Calculated properties

formula & system & theory & remark & Pt 4f7/2 binding energy (referenced to the Fermi level, calibrated to one measured line) [eV] & Pt 4f7/2 binding energy shift relative to the substrate peak [eV] & Pt 4f7/2 initial-state shift vs. the substrate line [eV] & final-state (screening) contribution to the Pt 4f7/2 binding energy shift from the substrate line [eV] \\
\hline
clean Pt(111) surface & surface Pt atom (bonded to H and 9 Pt; level with the adsorbate-free surface's top heavy atom; one of 2 alike) beside reacted SiH(NMe2)3 (split into C6H18N3Si (on Pt) and H (on Pt)), adsorbed at a surface density of 0.94 × 10¹⁴ per cm² & r²SCAN ΔSCF on r²SCAN+rVV10 geometries & its lab check passed, but had no case like this; other products may be lower & 70.90 & -0.16 & -0.38 & 0.22 \\